Relaxed structures from a DFT study of Mn on In's site at the In core of the Lomer edge dislocation in InP (F-43m)

They can include metastable forms and reference structures, such as a clean host or a free molecule. Learned potentials proposed many of the starting structures, and made any amorphous part.

The defect in the dipole's cell (In279MnP280, charge +2, net moment 4 μB), relaxed in r2SCAN:
560
Lattice="20.6708 -20.9767 -2.0937 20.6722 20.9767 2.0832 0 0 16.707" pbc="T T T"
In 20.707 -18.761 -0.007
P 22.861 -17.255 -0.007
P 18.73 -17.212 -0.005
In 21.267 -12.774 -0.007
In 25.405 -12.812 -0.015
In 17.217 -12.659 -0.004
In 13.135 -12.461 -0.004
P 23.353 -11.268 -0.008
P 27.557 -11.349 -0.01
P 19.283 -11.201 -0.005
P 11.023 -11.108 -0.003
P 15.237 -11.112 -0.002
In 8.928 -6.96 -0.002
In 13.112 -6.962 -0.003
In 17.198 -6.838 -0.002
In 21.207 -6.745 -0.005
In 25.36 -6.738 -0.007
In 29.583 -6.651 -0.009
In 33.805 -6.648 -0.009
P 11.021 -5.603 -0.009
P 6.939 -5.438 0.01
P 15.102 -5.439 0.009
P 19.124 -5.226 -0.003
P 23.236 -5.225 -0.005
P 27.414 -5.175 -0.007
P 35.973 -5.173 -0.009
P 31.693 -5.059 -0.008
In 9.619 -1.097 -0.002
In 12.353 -1.115 0.019
In 1.57 -0.755 -0.001
In 5.737 -0.806 0.013
In 16.326 -0.822 0
In 20.482 -0.76 -0.004
In 24.688 -0.735 -0.006
In 38.701 -0.733 -0.01
In 28.969 -0.65 -0.008
In 34.421 -0.649 -0.009
P 9.099 -2.603 2.016
P 12.935 -2.604 2.025
In 8.494 1.999 2.034
P 20.237 -20.206 2.082
In 23.126 -15.781 2.08
In 19.008 -15.748 2.083
P 25.284 -14.313 2.081
P 21.111 -14.248 2.082
P 17.121 -14.088 2.084
In 19.301 -9.758 2.083
In 23.37 -9.766 2.08
In 27.551 -9.798 2.078
In 11.021 -9.713 2.086
In 15.23 -9.715 2.086
P 8.917 -8.346 2.09
P 13.127 -8.347 2.089
P 17.269 -8.254 2.085
P 25.452 -8.257 2.081
P 21.316 -8.222 2.082
P 29.62 -8.204 2.08
In 11.016 -4.191 2.06
In 7.035 -4.008 2.094
In 15 -4.009 2.091
In 18.903 -3.763 2.084
In 23.018 -3.74 2.083
In 27.263 -3.663 2.081
In 36.126 -3.661 2.079
In 31.694 -3.51 2.08
P 5.252 -2.264 2.086
P 16.784 -2.263 2.085
P 20.877 -2.216 2.083
P 25.043 -2.206 2.082
P 38.343 -2.204 2.078
P 29.363 -2.117 2.081
P 34.024 -2.116 2.079
In 13.502 2.046 2.075
In 4.216 2.194 2.077
In 17.823 2.2 2.08
In 22.009 2.217 2.082
In 26.102 2.248 2.082
In 37.286 2.248 2.078
In 29.918 2.754 2.08
In 33.471 2.755 2.079
P 11.015 3.224 2.071
P 6.465 3.611 2.084
P 15.569 3.614 2.086
P 19.851 3.723 2.083
P 23.984 3.765 2.083
P 27.81 4.067 2.081
P 35.578 4.068 2.079
P 31.694 4.468 2.079
In 8.946 8.01 2.073
In 13.102 8.027 2.083
In 17.317 8.18 2.083
In 21.453 8.206 2.083
In 25.501 8.32 2.082
In 29.582 8.516 2.08
P 11.021 9.612 2.084
P 15.164 9.638 2.085
P 19.369 9.716 2.084
P 23.436 9.777 2.082
P 27.481 9.866 2.083
In 25.516 14.142 2.084
In 17.359 14.245 2.085
In 21.51 14.237 2.083
P 19.481 15.756 2.084
P 23.591 15.753 2.084
In 20.706 -18.762 4.171
P 22.862 -17.255 4.171
P 18.731 -17.211 4.171
In 21.265 -12.774 4.17
In 25.401 -12.806 4.17
In 17.217 -12.658 4.172
In 13.134 -12.462 4.172
P 23.35 -11.265 4.17
P 27.554 -11.346 4.169
P 19.282 -11.201 4.171
P 11.022 -11.11 4.173
P 15.236 -11.112 4.172
In 8.94 -6.942 4.171
In 13.1 -6.941 4.169
In 17.194 -6.833 4.17
In 21.207 -6.746 4.17
In 25.36 -6.739 4.17
In 29.583 -6.651 4.169
In 33.804 -6.649 4.168
P 11.021 -5.562 4.164
P 6.94 -5.435 4.171
P 15.101 -5.433 4.169
P 19.124 -5.226 4.17
P 23.236 -5.225 4.17
P 27.413 -5.175 4.169
P 35.972 -5.173 4.167
P 31.693 -5.059 4.168
In 9.518 -1.361 4.162
In 12.506 -1.356 4.169
In 1.571 -0.763 4.175
In 5.72 -0.832 4.173
In 16.314 -0.825 4.171
In 20.472 -0.763 4.171
In 24.683 -0.735 4.17
In 38.704 -0.734 4.166
In 28.967 -0.65 4.169
In 34.421 -0.649 4.167
P 7.986 0.617 4.168
P 14.046 0.62 4.169
P 3.761 0.751 4.174
P 18.277 0.752 4.171
P 22.476 0.771 4.171
P 26.696 0.827 4.17
P 36.69 0.828 4.166
P 30.577 1.374 4.168
P 32.811 1.374 4.168
In 11.019 4.824 4.159
In 6.659 5.11 4.166
In 15.382 5.121 4.169
In 19.589 5.201 4.171
In 23.709 5.23 4.17
In 27.695 5.499 4.169
In 35.694 5.5 4.167
In 31.695 5.818 4.168
P 8.921 6.451 4.171
P 13.12 6.455 4.171
P 17.432 6.668 4.172
P 21.605 6.73 4.171
P 25.596 6.889 4.17
P 29.589 7.128 4.168
P 33.8 7.128 4.167
In 11.022 11.175 4.171
In 15.167 11.187 4.173
In 19.349 11.218 4.172
In 23.416 11.221 4.171
In 27.486 11.264 4.171
P 17.266 12.725 4.173
P 25.447 12.723 4.171
P 13.094 12.774 4.173
P 21.402 12.758 4.171
In 19.7 17.241 4.172
In 23.811 17.215 4.172
P 21.838 18.763 4.169
In 15.006 -4.016 6.25
P 20.228 -20.204 6.26
In 23.125 -15.779 6.26
In 19.008 -15.748 6.26
P 25.287 -14.316 6.259
P 21.111 -14.248 6.259
P 17.121 -14.088 6.26
In 19.3 -9.757 6.26
In 23.369 -9.765 6.26
In 27.551 -9.798 6.26
In 11.022 -9.711 6.259
In 15.229 -9.712 6.257
P 8.918 -8.344 6.256
P 13.126 -8.344 6.254
P 17.268 -8.253 6.257
P 25.452 -8.257 6.258
P 21.315 -8.221 6.259
P 29.62 -8.204 6.257
In 11.021 -4.202 6.272
In 7.031 -4.018 6.253
In 18.905 -3.766 6.257
In 23.018 -3.74 6.258
In 27.263 -3.664 6.257
In 36.125 -3.661 6.255
In 31.694 -3.51 6.256
P 9.1 -2.618 6.303
P 12.94 -2.614 6.307
P 5.252 -2.27 6.26
P 16.787 -2.267 6.255
P 20.877 -2.216 6.259
P 25.043 -2.206 6.258
P 38.342 -2.205 6.255
P 29.363 -2.117 6.257
P 34.023 -2.116 6.256
In 8.521 2.035 6.263
In 13.512 2.042 6.261
In 4.215 2.193 6.266
In 17.825 2.199 6.261
In 22.009 2.217 6.259
In 26.101 2.248 6.258
In 37.286 2.248 6.255
In 29.918 2.754 6.257
In 33.471 2.755 6.256
P 11.02 3.233 6.265
P 6.469 3.614 6.259
P 15.57 3.616 6.256
P 19.851 3.723 6.259
P 23.984 3.766 6.258
P 27.81 4.067 6.257
P 35.578 4.068 6.256
P 31.694 4.468 6.256
In 8.945 8.018 6.261
In 13.098 8.023 6.26
In 17.314 8.178 6.261
In 21.451 8.206 6.259
In 25.501 8.319 6.258
In 29.582 8.515 6.257
P 11.021 9.614 6.262
P 15.161 9.635 6.261
P 19.367 9.715 6.261
P 23.435 9.776 6.259
P 27.481 9.865 6.258
In 25.519 14.144 6.257
In 17.358 14.245 6.261
In 21.509 14.235 6.259
P 19.481 15.755 6.259
P 23.59 15.75 6.258
In 20.705 -18.76 8.348
P 22.859 -17.252 8.349
P 18.73 -17.211 8.348
In 21.266 -12.774 8.349
In 17.217 -12.658 8.347
In 13.135 -12.46 8.349
P 23.353 -11.268 8.348
P 27.557 -11.349 8.348
P 19.283 -11.201 8.349
P 11.023 -11.107 8.348
P 15.237 -11.111 8.345
In 8.93 -6.961 8.349
In 13.111 -6.961 8.347
In 17.199 -6.839 8.346
In 21.208 -6.745 8.347
In 25.361 -6.738 8.347
In 29.583 -6.651 8.346
In 33.804 -6.648 8.345
P 6.941 -5.439 8.341
P 15.103 -5.44 8.336
P 19.124 -5.227 8.346
P 23.236 -5.225 8.346
P 27.414 -5.175 8.346
P 35.973 -5.173 8.344
P 31.693 -5.059 8.345
In 9.649 -1.146 8.32
In 12.378 -1.137 8.319
In 16.338 -0.832 8.344
In 20.484 -0.762 8.347
In 24.689 -0.736 8.347
In 38.699 -0.735 8.343
In 28.969 -0.65 8.346
In 34.42 -0.649 8.344
P 7.908 0.635 8.35
P 14.126 0.641 8.346
P 18.295 0.75 8.348
P 22.485 0.772 8.347
P 26.699 0.828 8.347
P 36.687 0.829 8.343
P 30.578 1.374 8.345
P 32.811 1.375 8.345
In 15.379 5.114 8.35
In 19.59 5.202 8.347
In 23.709 5.23 8.347
In 27.695 5.499 8.345
In 35.694 5.5 8.344
In 31.695 5.818 8.345
P 17.429 6.664 8.349
P 21.606 6.73 8.348
P 25.596 6.889 8.346
P 29.589 7.128 8.345
P 33.8 7.128 8.344
In 15.167 11.187 8.349
In 19.349 11.218 8.348
In 23.417 11.222 8.347
In 27.487 11.265 8.343
P 17.266 12.725 8.348
P 25.449 12.724 8.345
P 13.094 12.775 8.35
P 21.403 12.758 8.348
In 19.698 17.239 8.348
In 23.807 17.21 8.346
P 21.836 18.761 8.347
In 25.405 -12.811 8.353
P 11.021 -5.599 8.352
In 1.559 -0.762 8.353
In 5.697 -0.839 8.351
P 3.744 0.748 8.354
In 11.018 4.832 8.358
In 6.662 5.104 8.358
P 8.919 6.452 8.353
P 13.122 6.456 8.351
In 11.022 11.175 8.352
P 12.93 -2.639 10.346
P 20.227 -20.202 10.438
In 23.13 -15.78 10.443
In 19.009 -15.748 10.437
P 25.294 -14.323 10.439
P 21.113 -14.249 10.437
P 17.122 -14.087 10.436
In 19.301 -9.756 10.437
In 23.37 -9.765 10.436
In 27.551 -9.799 10.437
In 11.022 -9.715 10.439
In 15.236 -9.721 10.436
P 8.913 -8.353 10.438
P 13.132 -8.355 10.435
P 17.268 -8.252 10.437
P 25.452 -8.257 10.435
P 21.316 -8.221 10.436
P 29.621 -8.204 10.434
In 7.019 -4.033 10.428
In 15.023 -4.039 10.425
In 18.911 -3.769 10.436
In 23.022 -3.742 10.435
In 27.264 -3.664 10.434
In 36.125 -3.662 10.433
In 31.695 -3.51 10.433
P 9.116 -2.637 10.353
P 5.251 -2.269 10.447
P 16.788 -2.271 10.435
P 20.881 -2.218 10.434
P 25.046 -2.206 10.435
P 38.341 -2.205 10.432
P 29.364 -2.117 10.434
P 34.023 -2.116 10.433
In 13.496 2.049 10.412
In 4.215 2.199 10.438
In 17.825 2.205 10.427
In 22.01 2.217 10.434
In 26.102 2.248 10.435
In 37.285 2.248 10.432
In 29.918 2.754 10.434
In 33.471 2.755 10.433
P 11.014 3.226 10.444
P 15.566 3.615 10.444
P 19.853 3.726 10.435
P 23.985 3.766 10.435
P 27.81 4.067 10.434
P 35.578 4.068 10.433
P 31.694 4.468 10.433
In 13.101 8.027 10.441
In 17.316 8.179 10.436
In 21.453 8.206 10.436
In 25.502 8.32 10.433
In 29.583 8.517 10.433
P 11.02 9.612 10.44
P 15.164 9.638 10.437
P 19.369 9.716 10.436
P 23.436 9.777 10.435
P 27.481 9.867 10.431
In 25.516 14.14 10.433
In 17.358 14.244 10.437
In 21.509 14.234 10.436
P 19.48 15.755 10.436
P 23.59 15.75 10.436
In 11.02 -4.241 10.454
In 8.496 2.001 10.457
P 6.468 3.614 10.451
In 8.947 8.01 10.453
In 20.712 -18.759 12.527
P 22.87 -17.261 12.526
P 18.733 -17.212 12.525
In 21.267 -12.774 12.525
In 25.402 -12.811 12.525
In 17.219 -12.66 12.526
In 13.136 -12.462 12.526
P 27.557 -11.35 12.523
P 23.352 -11.266 12.524
P 19.283 -11.201 12.525
P 11.023 -11.11 12.527
P 15.239 -11.114 12.525
In 8.915 -6.966 12.528
In 13.126 -6.971 12.526
In 17.198 -6.834 12.526
In 21.209 -6.746 12.525
In 25.361 -6.738 12.523
In 29.584 -6.651 12.522
In 33.805 -6.648 12.521
P 11.023 -5.62 12.526
P 6.94 -5.428 12.53
P 15.102 -5.431 12.528
P 19.126 -5.227 12.526
P 23.237 -5.225 12.524
P 27.415 -5.175 12.523
P 35.973 -5.173 12.521
P 31.694 -5.059 12.522
In 9.047 -1.471 12.527
In 12.956 -1.505 12.532
In 1.556 -0.762 12.532
In 5.663 -0.806 12.534
In 16.4 -0.821 12.528
In 20.498 -0.767 12.525
In 24.692 -0.736 12.524
In 28.97 -0.65 12.523
In 38.699 -0.734 12.521
In 34.42 -0.649 12.521
P 14.098 0.676 12.54
P 3.726 0.776 12.54
P 18.321 0.775 12.526
P 22.491 0.775 12.524
P 26.701 0.828 12.523
P 36.687 0.829 12.52
P 30.578 1.374 12.522
P 32.811 1.375 12.522
In 15.385 5.125 12.53
In 19.593 5.202 12.525
In 23.711 5.231 12.524
In 27.697 5.499 12.522
In 35.695 5.5 12.521
In 31.696 5.819 12.521
P 8.926 6.436 12.534
P 13.128 6.461 12.525
P 17.436 6.67 12.525
P 21.608 6.731 12.524
P 25.598 6.89 12.522
P 29.59 7.129 12.521
P 33.801 7.129 12.52
In 11.023 11.175 12.529
In 15.168 11.188 12.526
In 19.35 11.218 12.525
In 23.417 11.223 12.524
In 27.481 11.258 12.522
P 17.267 12.726 12.526
P 25.449 12.726 12.524
P 13.095 12.775 12.527
P 21.403 12.759 12.525
In 19.697 17.239 12.525
In 23.806 17.21 12.525
P 21.835 18.761 12.525
P 7.923 0.706 12.623
In 11.039 4.812 12.565
In 6.662 5.077 12.576
P 20.23 -20.206 14.613
In 23.13 -15.78 14.608
In 19.009 -15.748 14.613
P 25.297 -14.327 14.608
P 21.113 -14.249 14.613
P 17.122 -14.088 14.615
In 19.301 -9.757 14.614
In 23.369 -9.764 14.612
In 27.551 -9.799 14.609
In 11.022 -9.715 14.614
In 15.236 -9.721 14.615
P 8.913 -8.353 14.617
P 13.132 -8.355 14.616
P 17.268 -8.252 14.614
P 25.452 -8.257 14.612
P 21.315 -8.221 14.613
P 29.621 -8.204 14.611
In 11.017 -4.242 14.6
In 7.013 -4.028 14.632
In 15.018 -4.036 14.629
In 18.909 -3.767 14.615
In 23.021 -3.742 14.613
In 27.264 -3.664 14.611
In 36.125 -3.661 14.609
In 31.695 -3.51 14.61
P 5.254 -2.258 14.629
P 16.785 -2.27 14.62
P 20.88 -2.217 14.616
P 25.045 -2.206 14.612
P 38.342 -2.205 14.609
P 29.364 -2.117 14.611
P 34.024 -2.116 14.61
Mn 8.566 2.047 14.646
In 4.258 2.223 14.632
In 17.829 2.208 14.626
In 22.013 2.218 14.614
In 26.104 2.248 14.612
In 37.288 2.249 14.609
In 29.919 2.755 14.61
In 33.472 2.755 14.61
P 11.02 3.197 14.621
P 6.549 3.523 14.613
P 15.58 3.616 14.61
P 19.859 3.726 14.614
P 23.988 3.767 14.612
P 27.812 4.068 14.611
P 35.579 4.069 14.609
P 31.696 4.469 14.61
In 8.948 8.008 14.616
In 13.104 8.026 14.616
In 17.317 8.179 14.615
In 21.453 8.206 14.613
In 25.5 8.318 14.611
In 29.582 8.515 14.61
P 11.022 9.612 14.616
P 15.166 9.639 14.615
P 19.37 9.716 14.614
P 23.437 9.778 14.612
P 27.48 9.863 14.611
In 25.518 14.146 14.612
In 17.359 14.244 14.615
In 21.51 14.236 14.614
P 19.481 15.755 14.614
P 23.591 15.753 14.616
P 9.113 -2.642 14.698
P 12.925 -2.638 14.715
In 13.477 2.097 14.651
P 7.89 0.69 16.613
P 3.75 0.749 16.699
P 14.12 0.65 16.696
P 18.294 0.749 16.702
P 22.486 0.772 16.701
P 26.7 0.827 16.7
P 36.688 0.829 16.696
P 30.578 1.374 16.698
P 32.811 1.375 16.698
In 11.038 4.818 16.673
In 6.665 5.067 16.662
In 15.385 5.117 16.701
In 19.593 5.202 16.703
In 23.711 5.23 16.701
In 27.696 5.499 16.699
In 35.695 5.5 16.698
In 31.696 5.819 16.698
P 8.924 6.437 16.699
P 13.13 6.461 16.705
P 17.434 6.667 16.703
P 21.608 6.731 16.702
P 25.598 6.89 16.701
P 29.59 7.128 16.699
P 33.801 7.129 16.698
In 11.023 11.175 16.703
In 15.168 11.188 16.703
In 19.35 11.219 16.703
In 23.418 11.224 16.701
In 27.481 11.258 16.7
P 17.267 12.726 16.703
P 25.449 12.727 16.7
P 13.095 12.775 16.704
P 21.403 12.759 16.702
In 19.699 17.24 16.703
In 23.813 17.219 16.704
P 21.836 18.762 16.704
